Crystal & Symmetry & Theory & Result \\
\hline
K$_2$Cd(N$_3$)$_4$ & C2/m, #12 & DFT-r2SCAN & bulk modulus B 17.5 GPa \\
Fe3Ni2Pt4 & C2/m & DFT-r2SCAN & nickel site moment 0.85 Bohr magnetons \\
LaPd$_6$P$_4$ (lanthanum palladium phosphide) & P-6m2, #187 & DFT-r2SCAN & mean atoms-in-molecules (AIM) basin volume for La 19.5 Å^3; mean atoms-in-molecules (AIM) basin volume for Pd 15.7 Å^3; mean atoms-in-molecules (AIM) basin volume for P 15.4 Å^3 \\
intermetallic MoNi$_9$In$_2$ & P4/mmm, #123 & DFT-r2SCAN & average net Bader charge per Mo atom 0.79 e; average net Bader charge per Ni atom -0.21 e; average net Bader charge per In atom 0.53 e \\
intermetallic ScMg$_3$Zn$_8$ & P3m1, #156 & DFT-r2SCAN & plasma frequency ω$_p$ 4.32 eV; Fermi velocity v$_F$ (rms) 6.19 ×10⁵ m/s; λ × ρ$_0$ 17.1 ×10⁻¹⁶ Ω m²; min. plasma freq. 3.97 eV; ħω_p (max) 4.49 eV; figure of merit ρλ along the optimal transport axis 16.2 ×10⁻¹⁶ Ω m² \\
Sr$_2$Pd$_4$ZnSi$_3$ (strontium palladium zinc silicide) & P-4m2, #115 & DFT-r2SCAN & incompressibility 102 GPa \\
Cs$_2$SnSe$_2$S & C2/m, #12 & DFT-HSE06 & calculated energy band gap 3.00 eV \\
intermetallic MoNiPt$_2$ & Pmmm, #47 & DFT-r2SCAN & electronic DOS at the Fermi energy 0.73 per eV per atom \\